Simulation summary

| compound | space group | system | method | a-axis lattice constant [Å] | b-axis lattice constant [Å] | unit-cell edge length c [Å] | average bond length at the dopant site (4 nearest neighbors) [Å] | change in average atomic volume [%] |
|---|---|---|---|---|---|---|---|---|
| MgZn<sub>2</sub>O<sub>3</sub> | Cm, #8 | substitutional lanthanum impurity at the magnesium site, 1-in-6 replacement | DFT-LDA | 5.620 | 9.762 | 5.221 | 2.251 | 4.174 |